FrRb2Ag3As2 (R-3m) | r2SCAN meta-GGA | frequency of the lowest Γ-point optical mode (negative values denote imaginary frequencies): 42.17 1/cm | one-third of the trace of the high-frequency dielectric tensor: 6.685 | zero-frequency electronic refractive index (directional average): 2.586
TiAl3-type Pd3In (I4/mmm, tetragonal), -1% biaxial strain in the (110) plane | PET-OMAD-S (machine-learned potential) | frequency of the lowest Γ-point optical mode (negative values denote imaginary frequencies): 136.1 1/cm
trigonal InAl2N3 (P3m1, trigonal), -2% uniaxial strain along [0001] | DFT (PBEsol) | frequency of the lowest Γ-point optical mode (negative values denote imaginary frequencies): 104.4 1/cm | κl,avg (300 K): 76.22 W/mK | lattice contribution to the thermal conductivity normal to the c axis at room temperature: 95.14 W/mK | c-axis lattice thermal conductivity at room temperature: 38.40 W/mK | mean κ_lat of the monoisotopic crystal at room temperature: 76.67 W/mK
rhombohedral CdInPS (R3m, rhombohedral) | PET-OMAD-S (machine-learned potential) | frequency of the lowest Γ-point optical mode (negative values denote imaginary frequencies): 46.68 1/cm
tetragonal LiSr2AgO4 (P4/mmm, tetragonal) | SevenNet-0 (machine-learned potential) | frequency of the lowest Γ-point optical mode (negative values denote imaginary frequencies): 85.54 1/cm
trigonal AsSeCl (P3m1, trigonal), at 4 GPa | DFT-LDA | frequency of the lowest Γ-point optical mode (negative values denote imaginary frequencies): 135.4 1/cm
orthorhombic InGa2N3 (Imm2, orthorhombic) | r2SCAN meta-GGA | frequency of the lowest Γ-point optical mode (negative values denote imaginary frequencies): 129.5 1/cm | κl,avg (300 K): 81.05 W/mK | mean κ_lat of the monoisotopic crystal at room temperature: 89.37 W/mK
Lu2MnCo2 (Immm), on the lattice of Y2MnCo2 | DFT (PBEsol) | frequency of the lowest Γ-point optical mode (negative values denote imaginary frequencies): 90.19 1/cm